## Sn$_4$Cu$_2$In [R$\bar{3}$m]
BEEF-vdW results
calculated E$_g$: 0.00 eV

## VMoW$_2$Te$_8$ [P3m1]
hybrid DFT (HSE06) results
remark: doubtful
calculated E$_g$: 0.48 eV

## MgMnZn2N [P4/mmm], on the lattice of MgMnNi2N
hybrid DFT (HSE06) results
calculated E$_g$: 0.00 eV

## GeBi$_2$S$_2$Te$_2$ [Imm2], under 2 GPa
DFT (LDA) results
calculated E$_g$: 0.00 eV

## AlNi$_{12}$Sb$_3$ [P4/mmm], in the unit cell of Ni$_{12}$AlAs$_3$
DFT (r2SCAN) results
calculated E$_g$: 0.00 eV

## SnIn$_2$Se [Fdd2]
DFT (r2SCAN) results
calculated E$_g$: 0.00 eV

## Ag$_2$SiS$_3$ [P2$_1$/c], +3% equibiaxial strain in (001)
hybrid DFT (HSE06) results
calculated E$_g$: 2.52 eV

## SrScIr2Ga2 [P-3m1]
optB88-vdW results
calculated E$_g$: 0.00 eV

## CdAg$_2$SiSTe$_3$ [P1], P1 chemical order, 67% hetero-pairs
hybrid DFT (HSE06) results
calculated E$_g$: 1.65 eV

## SOI$_2$ [P2$_1$/m]
HSEsol results
calculated E$_g$: 1.76 eV

## Sr3Nb2TiO9 [P-3m1]
DFT (PBEsol) results
calculated E$_g$: 0.00 eV

## MnB$_2$ [P6/mmm], +2.4% strain applied along the [0001] axis
hybrid DFT (HSE06) results
calculated E$_g$: 0.00 eV
measured: unstrained MnB2 (P6/mmm): band gap 0 eV (a metal, no gap)

## CoMo$_5$Ta$_2$ [Pmmm], in the unit cell of W$_2$Mo$_5$Co
hybrid DFT (HSE06) results
calculated E$_g$: 0.00 eV

## Al$_2$CoSr$_2$O$_6$ [C2/m]
PBEsol+DMFT results
calculated E$_g$: 2.60 eV

## Co$_2$MoTi$_3$Si$_3$ [Amm2]
mBEEF results
calculated E$_g$: 0.00 eV

## SnCoMg$_2$ [P6$_3$/mmc]
hybrid DFT (HSE06) results
calculated E$_g$: 0.00 eV

## Ti$_3$VS$_4$Te$_4$ [P3m1], in the unit cell of VSn$_3$S$_4$Te$_4$
TPSS results
calculated E$_g$: 0.00 eV

## MoWSnS$_6$ [P3m1]
hybrid DFT (HSE06) results
calculated E$_g$: 0.00 eV

## C$_4$H$_6$As$_{10}$ [P2$_1$/c]
HISS results
calculated E$_g$: 0.82 eV

## Ag$_8$ScZr [C2/m]
DFT (LDA) results
calculated E$_g$: 0.00 eV

## Al$_2$CuNi [P4/mmm], +1% equibiaxial strain in (001)
hybrid DFT (HSE06) results
calculated E$_g$: 0.00 eV

## GaAg$_2$Au$_2$ [P4/mbm], uniaxially strained by -3% along [110], zero transverse strain
DFT (r2SCAN) results
calculated E$_g$: 0.00 eV

## TiP [Fm-3m], on the lattice of ScP
hybrid DFT (HSE06) results
calculated E$_g$: 0.00 eV

## Cs$_2$SiF$_6$ [Fm$\bar{3}$m], +1% equibiaxial strain in (111)
evGW0@PBEsol results
calculated E$_g$: 11.42 eV